DFT results

Crystal	Symmetry	Theory	Remark	Result
RhCo<sub>7</sub>	I4/mmm	PBEsol	doubtful: it relaxed to a cell whose proportions differ from the given one's by over 8%	magnetization M 1.6 μB/atom
GaAlAg<sub>6</sub>Sr<sub>4</sub>	Fmm2	r2SCAN	-	theoretical density 5.734 g/cc; nearest-neighbor distance averaged over all atoms 2.904 Å; a-axis length 8.249 Å; lattice parameter b 9.464 Å; cell parameter along the c axis 16.24 Å; mean distance between the silver site and the 3 closest atoms 2.748 Å